First-principles data

## adlayer of RuCp on Ru(10-11), lateral cell area: 1.59 nm²
optB88-vdW//rev-vdW-DF2 results
remark: not checked against measurements
mean formation energy per adsorbate at 4.4 per nm², against Ru(s), CH4(g) and H2(g): 4.94 eV

## overlayer of CHC on Si-terminated Mo5Si3(110), lateral cell area: 1.01 nm²
r²SCAN+rVV10//rev-vdW-DF2 results
remark: not checked against measurements; the surface itself rearranges
average formation energy per adsorbate at a coverage of 7.0 nm⁻², relative to gas-phase CH4 and H2: 3.71 eV
average formation energy per adsorbate at a coverage of 8.0 nm⁻², relative to gas-phase CH4 and H2: 3.79 eV
average formation energy per adsorbate at a coverage of 9.0 nm⁻², relative to gas-phase CH4 and H2: 3.93 eV
average formation energy per adsorbate at a coverage of 9.9 nm⁻², relative to gas-phase CH4 and H2: 4.04 eV
average formation energy per adsorbate at a coverage of 11.9 nm⁻², relative to gas-phase CH4 and H2: 4.25 eV

## NiSi(111) slab with Ni/Si termination and an OH adsorbate layer, lateral cell area: 1.16 nm²
rev-vdW-DF2 results
remark: not checked against measurements
average formation energy per adsorbate at a coverage of 0.9 nm⁻², relative to gas-phase H2O and H2: -1.39 eV
average formation energy per adsorbate at a coverage of 3.5 nm⁻², relative to gas-phase H2O and H2: -1.34 eV
average formation energy per adsorbate at a coverage of 5.2 nm⁻², relative to gas-phase H2O and H2: -1.27 eV
average formation energy per adsorbate at a coverage of 6.9 nm⁻², relative to gas-phase H2O and H2: -1.21 eV
average formation energy per adsorbate at a coverage of 8.6 nm⁻², relative to gas-phase H2O and H2: -1.13 eV
average formation energy per adsorbate at a coverage of 10.4 nm⁻², relative to gas-phase H2O and H2: -1.03 eV

## Mo(321) slab with a SiH3 adsorbate layer, lateral cell area: 1.11 nm²
RPBE//rev-vdW-DF2 results
average formation energy per adsorbate at a coverage of 0.9 nm⁻², relative to gas-phase SiH4 and H2: -1.89 eV
average formation energy per adsorbate at a coverage of 2.7 nm⁻², relative to gas-phase SiH4 and H2: -1.90 eV
average formation energy per adsorbate at a coverage of 7.2 nm⁻², relative to gas-phase SiH4 and H2: -1.33 eV
average formation energy per adsorbate at a coverage of 8.1 nm⁻², relative to gas-phase SiH4 and H2: -1.13 eV
average formation energy per adsorbate at a coverage of 10.8 nm⁻², relative to gas-phase SiH4 and H2: -0.46 eV

## an adlayer of CH3C on Al-terminated Al3Ta(110), 1.4 nm² cell
r²SCAN+rVV10//rev-vdW-DF2 results
remark: not checked against measurements; the surface itself rearranges; lies above a mixture of thinner and denser layers in rev-vdW-DF2; may be too high, as it was run without spin
average formation energy per adsorbate at a coverage of 8.6 nm⁻², relative to gas-phase CH4 and H2: 2.82 eV

## F adatoms on the Ni-terminated (100) surface of δ-Ni2Si (axes b < a < c), lateral cell area: 1.05 nm²
RPBE//rev-vdW-DF2 results
remark: not checked against measurements; the surface itself rearranges; at best metastable in rev-vdW-DF2; may be far too high, as forms that rebuild the surface were set aside
ΔE_f per adsorbate at 13.4 nm^-2 vs. F2(g), mean: -2.85 eV

## an adlayer of TaCp on N-terminated ε-TaN(10-11), 1.12 nm² cell
r²SCAN+rVV10//rev-vdW-DF2 results
remark: not checked against measurements; a forced packing, past saturation
mean formation energy per adsorbate at 5.4 per nm², against Ta(s), CH4(g) and H2(g): 5.79 eV

## Rh(211) slab with a SiH3 adsorbate layer, lateral cell area: 1.07 nm²
r²SCAN+rVV10//rev-vdW-DF2 results
remark: at best metastable in rev-vdW-DF2; the slab's lower magnetic state isn't used
average formation energy per adsorbate at a coverage of 0.9 nm⁻², relative to gas-phase SiH4 and H2: -2.86 eV

## layer of adsorbed CH3O on Si-terminated ZrSi2(021) (lattice parameters c < a < b), lateral cell area: 0.92 nm²
RPBE//rev-vdW-DF2 results
remark: not checked against measurements
E_f/adsorbate (mean) at 1.1 per nm², gas references CH4, H2O and H2: 0.24 eV
E_f/adsorbate (mean) at 3.3 per nm², gas references CH4, H2O and H2: 0.44 eV

## Ni(111) slab with an OH adsorbate layer, lateral cell area: 0.85 nm²
r²SCAN+rVV10//rev-vdW-DF2 results
remark: not checked against measurements; its magnetic state may differ from rev-vdW-DF2's
average formation energy per adsorbate at a coverage of 4.7 nm⁻², relative to gas-phase H2O and H2: -0.76 eV
average formation energy per adsorbate at a coverage of 7.1 nm⁻², relative to gas-phase H2O and H2: -0.56 eV
average formation energy per adsorbate at a coverage of 9.4 nm⁻², relative to gas-phase H2O and H2: -0.50 eV

## RhAl(110) slab with Al/Rh termination and a CH3O adsorbate layer, lateral cell area: 1.01 nm²
optB88-vdW//rev-vdW-DF2 results
remark: not checked against measurements
E_f/adsorbate (mean) at 1.0 per nm², gas references CH4, H2O and H2: 0.14 eV
E_f/adsorbate (mean) at 2.0 per nm², gas references CH4, H2O and H2: 0.11 eV
E_f/adsorbate (mean) at 4.0 per nm², gas references CH4, H2O and H2: 0.11 eV
E_f/adsorbate (mean) at 5.9 per nm², gas references CH4, H2O and H2: 0.16 eV
E_f/adsorbate (mean) at 6.9 per nm², gas references CH4, H2O and H2: 0.18 eV

## adlayer of atomic O on Al-terminated γ-TiAl(110), lateral cell area: 1.37 nm²
r²SCAN+rVV10//rev-vdW-DF2 results
remark: not checked against measurements; lies above a mixture of thinner and denser layers in rev-vdW-DF2; the slab's lower magnetic state isn't used
ΔE_f per adsorbate at 2.2 nm^-2 vs. O2(g), mean: -4.65 eV
ΔE_f per adsorbate at 4.4 nm^-2 vs. O2(g), mean: -4.61 eV